We ran PBEsol ΔSCF on r²SCAN geometries on O on As's site next to Si on Ga's site in zinc-blende GaAs [F-43m] (charge 0, atom: O with 1 Si at 1.62 Å and 1 Ga at 1.97 Å, part of the defect) (remark: such values missed their lab check; one k-point can split like atoms by about 0.3 eV; less sure, as charge may have moved towards the hole) and found that its core-level O 1s binding-energy shift (relative to O on As's site at charge +1) is -0.30 eV.

When an O atom (neighbours Ga at 1.97 Å (which has 5 O), Zn at 2.06 Å (5 O), In at 2.11 Å (5 O), In at 2.24 Å (6 O); 2.59 Å from the defect) at an O vacancy (charge 0; the missing O was bonded to 3 In and 1 Zn; nearest metals In at 1.5 Å, Zn at 1.8 Å, In at 2.3 Å, In at 2.9 Å and Zn at 3.3 Å) in amorphous oxide with a metal composition of In:Ga:Zn = 5:1:6 is calculated with LAK ΔSCF on r²SCAN geometries (remark: not checked against measurements; a learned potential made the glass), the core-level O 1s binding-energy shift (relative to its element's mean in the defect-free film) is 0.32 eV.

We ran RPBE ΔSCF on r²SCAN+rVV10 geometries on an O atom (bonded to C, and to 2 Mo of the surface; O-C 1.29 Å, O-surface Mo 2.20 to 2.21 Å) of intact adsorbed Mo(CO)6 on 0.5 ML O(3-fold hollow)/Mo(110)-(2×1) (coverage = 0.89/nm2) (remark: not checked against measurements; at best metastable, as a reacted form is lower) and found that its core-level O 1s binding-energy shift (relative to O bonded to C in gaseous hexacarbonylmolybdenum, after adding the adsorbate-free surface's work function) is -3.02 eV.

We ran r²SCAN ΔSCF on HSE06 geometries on an O atom (bonded to 1 Sn at 1.97 Å, 1 In at 2.15 Å and 2 Zn at 2.15 to 2.25 Å; bonded to the added Sn; 3.6 Å into the amorphous InGaZn4O7 from the interface) at Sn on Zn's site with added H (charge +3; 3.3 Å into the amorphous InGaZn4O7 from the interface) in a stack of non-crystalline Al2O3 layer over a non-crystalline InGaZn4O7 underlayer (remark: atoms' shifts narrowly missed their lab check; one small model of the interface) and found that its core-level O 1s binding-energy shift (relative to the mean line inside the amorphous InGaZn4O7 without the defect) is 1.32 eV.

We ran HSE06 ΔSCF on r²SCAN+rVV10 geometries on an O atom (in ClMoO2; bonded to Mo; accepting an H bond from O; one of 2 alike) of the adsorbed product of the step O-H* + MoO2Cl2 → O-MoO2Cl* + HCl on dimerized (100) face of Si0.5Ge0.5, each dimer carrying OH on its silicon atom and H on its germanium atom, with the OH groups zigzagging from side to side along the row (coverage = 0.82/nm2) (remark: not checked against measurements; one random arrangement of the alloy; the product may have lower forms; less sure, as electrons probably drifted into a level that the hole pulls down) and found that its core-level O 1s binding-energy shift (relative to O bonded to Mo in gaseous MoO2Cl2) is -2.78 eV.

We ran r²SCAN ΔSCF on HSE06 geometries on an O atom (bonded to 1 C at 1.40 Å, 1 Ga at 2.02 Å and 1 Al at 2.03 Å; bonded to the added C; 0.2 Å into the amorphous InGaZnO4 from the interface) at C on O's site with added H (charge +4; spin moment 1 μB; 0.4 Å into the amorphous InGaZnO4 from the interface) in a stack of non-crystalline Al2O3 layer over a non-crystalline InGaZnO4 underlayer (remark: atoms' shifts narrowly missed their lab check; one small model of the interface; the mean of any spin-split line; includes a wider rearrangement of the stack; atoms move off their sites; a lower structure may be missing) and found that its core-level O 1s binding-energy shift (relative to the same atom without the defect) is 1.72 eV.

When an O atom (neighbours Ga at 1.81 Å (which has 3 O), Ga at 1.88 Å (5 O), In at 2.12 Å (5 O); 2.1 Å from the defect) at an O vacancy holding one H (charge -1; as H on metal; the missing O was bonded to 1 In, 2 Ga and 1 Zn; nearest metals Ga at 1.3 Å, In at 1.7 Å, Zn at 2.7 Å, Ga at 3.1 Å and Zn at 3.3 Å) in amorphous oxide with a metal composition of In:Ga:Zn = 2:1:3 is calculated with HSE06 ΔSCF on r²SCAN geometries (remark: not checked against measurements; a learned potential made the glass; metals trap two of the electrons, and in HSE06 such forms are almost never as stable as charge +1; without the cell's charged background, about 0.2 eV higher per unit of positive charge), the core-level O 1s binding-energy shift (relative to its element's mean in the defect-free film) is -0.15 eV.

When an O atom (of a hydroxyl; neighbours Ga at 2.12 Å (which has 6 O), In at 2.18 Å (6 O), In at 2.33 Å (6 O); H at 0.978 Å; 0.98 Å from the defect) at interstitial H (charge +1; as a hydroxyl; nearest metals In at 2.6 Å, In at 2.8 Å, Ga at 2.8 Å, In at 2.9 Å and Ga at 3.1 Å) in amorphous oxide with a metal composition of In:Ga:Zn = 2:1:1 is calculated with LAK ΔSCF on r²SCAN geometries (remark: a learned potential made the glass; without the cell's charged background, about 0.2 eV higher per unit of positive charge), the core-level O 1s binding-energy shift (relative to its element's mean in the defect-free film) is 2.22 eV.

When an O atom (of a hydroxyl; neighbours Ga at 1.93 Å (which has 4 O), Zn at 2.03 Å (5 O); H at 0.968 Å; 0.97 Å from the defect) at interstitial H (charge -1; as a hydroxyl; nearest metals Ga at 2.4 Å, Zn at 2.5 Å, In at 3.1 Å, Ga at 3.4 Å and Zn at 3.6 Å) in low-density amorphous structure of InGaZnO4 at 5.53 grams per cubic centimetre is calculated with LAK ΔSCF on r²SCAN geometries (remark: a learned potential made the glass; metals trap two of the electrons, and in HSE06 such forms are almost never as stable as charge +1; includes a lasting rearrangement of the glass; without the cell's charged background, about 0.2 eV higher per unit of positive charge), the core-level O 1s binding-energy shift (relative to its element's mean in the defect-free film) is 2.26 eV.

We ran r²SCAN ΔSCF on an O atom (of a hydroxyl; neighbours In at 2.27 Å (which has 6 O), In at 2.33 Å (6 O); H at 0.978 Å; 0.98 Å from the defect) at interstitial H (charge +1; as a hydroxyl; nearest metals In at 2.6 Å, In at 2.8 Å, In at 2.9 Å, In at 3.2 Å and In at 3.3 Å) in In2O3 with an amorphous structure (remark: a learned potential made the glass; without the cell's charged background, about 0.2 eV higher per unit of positive charge) and found that its core-level O 1s binding-energy shift (relative to its element's mean in the defect-free film) is 1.49 eV.

When an O atom (neighbours Ga at 1.85 Å (which has 5 O), Ga at 1.86 Å (5 O), Zn at 1.87 Å (4 O)) in amorphous Ga-Zn oxide (Ga:Zn = 2:1) (defect-free, quenched sample 2) is calculated with HSE06 ΔSCF on r²SCAN geometries (remark: not checked against measurements; a learned potential made the glass), the core-level O 1s binding-energy shift (relative to its element's mean in the defect-free film) is -0.36 eV.

We ran PBEsol ΔSCF on r²SCAN geometries on a silicon monovacancy neighboring hafnium substituting for silicon in α-quartz silica [P3_221, no. 154] (charge 0, atom: O with 2 O at 1.44 to 1.48 Å and 1 Hf at 2.44 Å, part of the defect) (remark: such values missed their lab check; less sure, as charge may have moved towards the hole) and found that its core-level O 1s binding-energy shift (relative to the perfect crystal) is 3.70 eV.

When an O atom (of a hydroxyl; neighbours Ga at 1.90 Å (which has 4 O), Zn at 2.08 Å (4 O), Zn at 2.18 Å (4 O); H at 1.005 Å; 1.01 Å from the defect) at interstitial H (charge -1; as a hydroxyl; nearest metals Ga at 2.3 Å, Zn at 2.4 Å, Zn at 2.7 Å, Zn at 2.8 Å and In at 3.0 Å) in amorphous oxide with a metal composition of In:Ga:Zn = 1:3:6 is calculated with LAK ΔSCF on r²SCAN geometries (remark: a learned potential made the glass; metals trap two of the electrons, and in HSE06 such forms are almost never as stable as charge +1; without the cell's charged background, about 0.2 eV higher per unit of positive charge), the core-level O 1s binding-energy shift (relative to its element's mean in the defect-free film) is 2.12 eV.

When interstitial hydrogen neighboring fluorine substituting for oxygen in alpha-aluminum oxide [R-3c, no. 167] (charge 0, atom: O with 4 Al at 1.89 to 2.02 Å, 2.6 Å from the defect) is calculated with PBEsol ΔSCF on r²SCAN geometries (remark: such values missed their lab check), the core-level O 1s binding-energy shift (relative to the perfect crystal) is 0.21 eV.

When an O atom (neighbours Ga at 1.88 Å (which has 4 O), Zn at 1.92 Å (4 O), Zn at 1.95 Å (4 O)) in amorphous oxide with a metal composition of In:Ga:Zn = 1:2:1 (quenched structure 4, no defects) is calculated with LAK ΔSCF on r²SCAN geometries (remark: not checked against measurements; a learned potential made the glass), the core-level O 1s binding-energy shift (relative to its element's mean in the defect-free film) is -0.26 eV.

We ran HSE06 ΔSCF on r²SCAN geometries on a vacancy of Si in ZrSiO4 [I41/amd] (charge -4, atom: O with 2 Zr at 1.90 to 2.01 Å, 1.8 Å from the defect) (remark: such values missed their lab check) and found that its core-level O 1s binding-energy shift (relative to the perfect crystal) is -3.37 eV.

We ran r²SCAN ΔSCF on r²SCAN+rVV10 geometries on an O atom (bonded to H and C, and to Si of the surface; donating an H bond to O) of intact adsorbed hexafluoroacetylacetone (enol) on clean (010)-oriented NiSi surface (Pnma convention, b shorter than a and c) (coverage = 0.89/nm2) (remark: not checked against measurements; the thin slab distorts; the surface is metastable, as it has a lower form) and found that its core-level O 1s binding-energy shift (relative to O bonded to H and C in gaseous Hhfac, after adding the adsorbate-free surface's work function) is -1.99 eV, its initial-state part of the O 1s shift (relative to O bonded to H and C in gaseous Hhfac, after adding the adsorbate-free surface's work function) is 0.72 eV and its final-state (screening) part of the O 1s shift (relative to O bonded to H and C in gaseous Hhfac, after adding the adsorbate-free surface's work function) is -2.71 eV.

We ran HSE06 ΔSCF on r²SCAN geometries on an O atom (neighbours Ga at 1.91 Å (which has 4 O), Zn at 2.04 Å (4 O), In at 2.14 Å (5 O), In at 2.21 Å (6 O); 3.8 Å from the defect) at an O vacancy (charge +2; the missing O was bonded to 2 In, 1 Ga and 1 Zn; nearest metals Ga at 2.3 Å, In at 2.3 Å, In at 2.5 Å, Zn at 2.7 Å and In at 3.6 Å) in amorphous oxide with a metal composition of In:Ga:Zn = 4:1:1 (remark: not checked against measurements; a learned potential made the glass; includes a lasting rearrangement of the glass; without the cell's charged background, about 0.2 eV higher per unit of positive charge) and found that its core-level O 1s binding-energy shift (relative to its element's mean in the defect-free film) is 0.74 eV.

When an O atom (in C2H5O; bonded to C, and to 3 Ta of the surface) of reacted EtOH (split into C2H5O (on Ta) and H (on Ta)) on pristine Ta(110) (coverage = 0.81/nm2) is calculated with RPBE ΔSCF on r²SCAN+rVV10 geometries (remark: not checked against measurements; other products may be lower), the core-level O 1s binding-energy shift (relative to O bonded to H and C in gaseous EtOH, after adding the adsorbate-free surface's work function) is -1.75 eV.

When an O atom (neighbours Zn at 1.91 Å (which has 4 O), Zn at 1.99 Å (4 O), Zn at 2.06 Å (4 O), In at 2.17 Å (6 O)) in amorphous oxide with a metal composition of In:Ga:Zn = 1:1:4 (quenched structure 2, no defects) is calculated with r²SCAN ΔSCF (remark: not checked against measurements; a learned potential made the glass), the core-level O 1s binding-energy shift (relative to its element's mean in the defect-free film) is 0.25 eV.

When interstitial oxygen neighboring a substitutional sulfur atom in germanium (at the measured lattice, charge 0, atom: O with 2 Ge at 1.77 to 1.81 Å, part of the defect) is calculated with HSE06 ΔSCF on r²SCAN geometries (remark: such values missed their lab check; one k-point can split like atoms by about 0.3 eV), the core-level O 1s binding-energy shift (relative to interstitial O at charge 0) is 0.31 eV.

We ran PBEsol ΔSCF on r²SCAN geometries on Ge on Si's site next to O on N's site in beta-Si3N4 [P63/m] (charge -1, on the N site with 3 Si at 1.73 Å, atom: O with 2 Si at 1.63 to 1.64 Å, part of the defect) (remark: such values missed their lab check) and found that its core-level O 1s binding-energy shift (relative to O on N's site at charge +1) is -2.83 eV.

We ran LAK ΔSCF on r²SCAN geometries on an O atom (neighbours Ga at 1.91 Å (which has 4 O), Zn at 1.92 Å (4 O), Zn at 1.97 Å (3 O), Zn at 2.06 Å (3 O); 2.77 Å from the defect) at an O vacancy (charge 0; the missing O was bonded to 4 Zn; nearest metals Zn at 1.6 Å, Zn at 1.7 Å, Zn at 1.7 Å, Zn at 1.9 Å and Zn at 3.7 Å) in amorphous ternary oxide containing gallium and zinc in a mole ratio of 1 to 5 (remark: not checked against measurements; a learned potential made the glass) and found that its core-level O 1s binding-energy shift (relative to its element's mean in the defect-free film) is 0.32 eV.

When an O atom (bonded to 1 Ga at 1.90 Å, 1 Hf at 2.11 Å and 2 In at 2.22 to 2.29 Å; 2.4 Å from the defect's centre; 1.2 Å into the amorphous In3GaZn2O8 from the interface) at an O vacancy (charge 0; 1.6 Å into the amorphous In3GaZn2O8 from the interface) in a stack of amorphous HfO2 on amorphous In3GaZn2O8 is calculated with r²SCAN ΔSCF on HSE06 geometries (remark: atoms' shifts narrowly missed their lab check; one small model of the interface), the core-level O 1s binding-energy shift (relative to the same atom without the defect) is 0.24 eV.

When an O atom (of a hydroxyl; neighbours Zn at 1.96 Å (which has 4 O), Zn at 2.06 Å (4 O), In at 2.27 Å (6 O); H at 1.007 Å; 1.01 Å from the defect) at interstitial H (charge -1; as a hydroxyl; nearest metals In at 2.3 Å, Zn at 2.4 Å, Zn at 2.6 Å, In at 2.7 Å and Zn at 2.7 Å) in amorphous In-Zn oxide (In:Zn = 1:3) is calculated with LAK ΔSCF on r²SCAN geometries (remark: a learned potential made the glass; it may ionize in a larger cell; metals trap two of the electrons, and in HSE06 such forms are almost never as stable as charge +1; without the cell's charged background, about 0.2 eV higher per unit of positive charge), the core-level O 1s binding-energy shift (relative to its element's mean in the defect-free film) is 1.89 eV.

We ran PBEsol ΔSCF on HSE06 geometries on an O atom (bonded to 1 H at 0.96 Å and 1 Si at 1.61 Å with an angle of 120°; 5.4 Å into the amorphous SiO2 from the interface) in a stack of Si(001)–SiO2 interface subjected to a biaxial compression of 1.5% (remark: atoms' shifts narrowly missed their lab check; one small model of the interface) and found that its core-level O 1s binding-energy shift (relative to the mean line inside the amorphous SiO2) is -0.19 eV, its initial-state part of the O 1s shift (relative to the mean line inside the amorphous SiO2) is -0.51 eV and its final-state (screening) part of the O 1s shift (relative to the mean line inside the amorphous SiO2) is 0.32 eV.

When an O atom (neighbours In at 2.03 Å (which has 5 O), Ga at 2.08 Å (4 O), In at 2.14 Å (6 O), In at 2.19 Å (6 O); H at 2.29 Å; 2.29 Å from the defect) at interstitial H (charge -1; as H on metal; nearest metals Ga at 1.8 Å, In at 1.8 Å, Zn at 2.9 Å, In at 3.0 Å and In at 3.3 Å) in amorphous oxide with a metal composition of In:Ga:Zn = 3:1:2 is calculated with LAK ΔSCF on r²SCAN geometries (remark: not checked against measurements; a learned potential made the glass; usually not the lowest form at this charge; without the cell's charged background, about 0.2 eV higher per unit of positive charge), the core-level O 1s binding-energy shift (relative to its element's mean in the defect-free film) is 0.01 eV.

We ran HSE06 ΔSCF on r²SCAN geometries on an O atom (neighbours Zn at 1.93 Å (which has 4 O), In at 2.08 Å (5 O), In at 2.17 Å (6 O); 3.85 Å from the defect) at an O vacancy holding two H (charge 0; as two H on metals; the missing O was bonded to 3 In and 1 Zn; nearest metals In at 2.1 Å, Zn at 2.3 Å, In at 2.5 Å, In at 2.6 Å and Zn at 3.4 Å) in amorphous oxide with a metal composition of In:Ga:Zn = 1:1:2 (remark: not checked against measurements; a learned potential made the glass; includes a lasting rearrangement of the glass) and found that its core-level O 1s binding-energy shift (relative to its element's mean in the defect-free film) is -0.85 eV.

When an O atom (bonded to 4 Al at 1.81 to 2.11 Å; 3.9 Å into the amorphous Al2O3 from the interface) in a stack of amorphous HfO2 on amorphous Al2O3 is calculated with PBEsol ΔSCF on HSE06 geometries (remark: atoms' shifts narrowly missed their lab check; one small model of the interface; the band offset between the layers probably has the wrong sign), the core-level O 1s binding-energy shift (relative to the mean line inside the amorphous HfO2) is 1.36 eV, the initial-state part of the O 1s shift (relative to the mean line inside the amorphous HfO2) is 0.44 eV and the final-state (screening) part of the O 1s shift (relative to the mean line inside the amorphous HfO2) is 0.92 eV.

We ran r²SCAN ΔSCF on aluminum substituting for zirconium neighboring aluminum substituting for hafnium in ordered Hf0.5Zr0.5O2 [Pc, no. 7] (polar orthorhombic phase, Hf and Zr in alternate (001) planes, charge -2, atom: O with 1 Al at 1.88 Å, 1 Zr at 2.03 Å and 1 Hf at 2.15 Å, 1.9 Å from the defect) (remark: such values missed their lab check) and found that its core-level O 1s binding-energy shift (relative to the same site in the perfect crystal) is -1.04 eV, its core-level O 1s binding-energy shift (relative to the mean over O's sites in the perfect crystal) is -0.83 eV, its initial-state part of the O 1s shift (relative to the same site in the perfect crystal) is -1.17 eV and its final-state (screening) part of the O 1s shift (relative to the same site in the perfect crystal) is 0.13 eV.

When an O atom (bonded to 3 Al at 1.78 to 1.85 Å; 2.5 Å from the defect's centre; 0.7 Å into the amorphous Al2O3 from the interface) at interstitial H (charge -1; 0.3 Å into the amorphous SiO2 from the interface) in a stack of non-crystalline Al2O3 layer over a non-crystalline SiO2 underlayer is calculated with HSE06 ΔSCF (remark: atoms' shifts narrowly missed their lab check; one small model of the interface; includes a wider rearrangement of the stack; atoms move off their sites), the core-level O 1s binding-energy shift (relative to the mean line inside the amorphous Al2O3 without the defect) is -0.74 eV.

When an O atom (bonded to C, and to Hf of the surface) of intact adsorbed hexafluoroacetylacetone (enol) on pristine monoclinic HfO2(-111) (coverage = 0.76/nm2) is calculated with HSE06 ΔSCF on r²SCAN+rVV10 geometries (remark: not checked against measurements; at best metastable, as a reacted form is lower), the core-level O 1s binding-energy shift (relative to O bonded to C in gaseous Hhfac) is -2.13 eV.